DFT results

K2O19Ti7V2 (space group C2/m) by PBE+U => net magnetic moment μ 0.07 Bohr magnetons per atom
ordered Ga0.5Al0.5N (space group P3m1), +2.25% biaxial strain in the (0001) plane by PBE+D3(BJ)+SOC => computed band gap E_g 2.48 eV
ordered GaTe0.5Se0.5 (space group P3m1) by r²SCAN+D3(BJ) => formation energy per atom -0.52 eV atom⁻¹
CCl2P2Sr2 (space group C2/m), -3% biaxial strain in the (001) plane by PET-OMat-S+D3(BJ) (machine-learned potential) (remark: without LO-TO splitting) => highest-frequency Γ mode without LO–TO splitting 1315 cm⁻¹